Simulation summary

RbC2N2I3 (Pmmn, no. 59) by HSE → calculated smallest valence-to-conduction band separation at the same k-point 4.29 eV, bandgap calculated with spin–orbit coupling (SOC) 3.84 eV, calculated spin-orbit-corrected direct band-gap energy 4.13 eV
V3IBr7 (Cm, no. 8) by HSE → calculated smallest valence-to-conduction band separation at the same k-point 1.24 eV, bandgap calculated with spin–orbit coupling (SOC) 1.21 eV
CuMgNa2H5 (Cmc21, no. 36) by HSE → calculated smallest valence-to-conduction band separation at the same k-point 4.12 eV, bandgap calculated with spin–orbit coupling (SOC) 3.70 eV
P2TeS6 (R3, no. 146) by HSE → calculated smallest valence-to-conduction band separation at the same k-point 2.40 eV, bandgap calculated with spin–orbit coupling (SOC) 1.79 eV, calculated spin-orbit-corrected direct band-gap energy 2.15 eV
Cu2Gd2O2TeSe (P4mm, no. 99) by HSE → calculated smallest valence-to-conduction band separation at the same k-point 1.99 eV, bandgap calculated with spin–orbit coupling (SOC) 1.84 eV
KCoCrSe3 (P21/m) by HSE → calculated smallest valence-to-conduction band separation at the same k-point 1.76 eV
ZrBa3F10 (Cmcm, no. 63) by HSE → calculated smallest valence-to-conduction band separation at the same k-point 8.28 eV, bandgap calculated with spin–orbit coupling (SOC) 8.28 eV
MgSc2HfN4 (P2/m) by HSE → calculated smallest valence-to-conduction band separation at the same k-point 0.74 eV, bandgap calculated with spin–orbit coupling (SOC) 0.72 eV, calculated spin-orbit-corrected direct band-gap energy 0.72 eV
Rb3La3PaS8 (R-3m) by HSE → calculated smallest valence-to-conduction band separation at the same k-point 1.83 eV
U2NaRb2O7 (Cmcm, no. 63) by HSE → calculated smallest valence-to-conduction band separation at the same k-point 2.79 eV
Sr2FeAmO6 (Fm-3m) by r2SCAN+U → calculated smallest valence-to-conduction band separation at the same k-point 0.96 eV, bandgap calculated with spin–orbit coupling (SOC) 0.96 eV
CsOsHCl6 (P-1) by HSE → calculated smallest valence-to-conduction band separation at the same k-point 1.67 eV
Fe2MnF8 (I-42m, no. 121) by r2SCAN+U → calculated smallest valence-to-conduction band separation at the same k-point 2.47 eV
K5Eu2Si4O13F (P21/m) by HSE → calculated smallest valence-to-conduction band separation at the same k-point 3.35 eV
YbCsP2O7 (P21/c, no. 14) by HSE → calculated smallest valence-to-conduction band separation at the same k-point 4.95 eV
AuNa2KS2 (Pnnm, no. 58) by HSE → calculated smallest valence-to-conduction band separation at the same k-point 3.80 eV, bandgap calculated with spin–orbit coupling (SOC) 3.54 eV, calculated spin-orbit-corrected direct band-gap energy 3.69 eV
trirutile lithium hexafluorotitanate by HSE → calculated smallest valence-to-conduction band separation at the same k-point 6.79 eV, bandgap calculated with spin–orbit coupling (SOC) 6.78 eV
SrRbPS4 (P21/m, no. 11) by HSE → calculated smallest valence-to-conduction band separation at the same k-point 3.68 eV, bandgap calculated with spin–orbit coupling (SOC) 3.68 eV
NpDyLi2O6 (R-3, no. 148) by HSE (remark: 4f levels left out) → calculated smallest valence-to-conduction band separation at the same k-point 3.15 eV, bandgap calculated with spin–orbit coupling (SOC) 2.79 eV, calculated spin-orbit-corrected direct band-gap energy 2.83 eV
CaBeSbH (P3m1) by HSE → calculated smallest valence-to-conduction band separation at the same k-point 2.50 eV, bandgap calculated with spin–orbit coupling (SOC) 1.66 eV, calculated spin-orbit-corrected direct band-gap energy 2.28 eV
Cm2S3 (Pnma, no. 62) by HSE → calculated smallest valence-to-conduction band separation at the same k-point 1.32 eV, bandgap calculated with spin–orbit coupling (SOC) 1.22 eV
CuP4S3Br (Cmce) by HSE → calculated smallest valence-to-conduction band separation at the same k-point 2.74 eV, bandgap calculated with spin–orbit coupling (SOC) 2.65 eV
YAlO3 (yttrium orthoaluminate) (Pnma, no. 62) by GW (G₀W₀@r2SCAN) → calculated smallest valence-to-conduction band separation at the same k-point 8.37 eV, quasi-particle pole strength at the valence band top 0.80, Z(CBM) 0.84, bandgap calculated with spin–orbit coupling (SOC) 8.36 eV, calculated spin-orbit-corrected direct band-gap energy 8.36 eV
CdSnAsP (Cc) by HSE → calculated smallest valence-to-conduction band separation at the same k-point 0.73 eV, bandgap calculated with spin–orbit coupling (SOC) 0.69 eV, calculated spin-orbit-corrected direct band-gap energy 0.69 eV